## alpha-gallium(III) oxide, (0001) slab, thickness t = 6.7 Å
DFT (PBE) results
E_vac − E_CBM: 4.2 eV
measured: Ga2O3 (β): electron affinity = 4 eV (bulk)

## orthorhombic ordered Sn0.5Ge0.5S (space group Pmc21)
PBE0@PBE results
calculated min. direct gap: 2.140 eV

## orthorhombic ordered MgSe0.5Te0.5 (space group Pmn21), antimony dopant on a tellurium site, 1-in-8 replacement
HSE06@PBE results
calculated largest gap near EF: 1.313 eV
calculated HOMO-LUMO gap: 0.782 eV
net magnetic moment of the simulation cell (spin only): 0.999 μB
maximum atom-resolved spin moment: 0.222 μB

## hcp titanium, (10-10) slab, thickness t = 7.6 Å
DFT (PBE) results
⟨dNN⟩: 2.804 Å
slab thickness between the outermost nuclei: 5.769 Å
shortest nearest-neighbor distance: 2.796 Å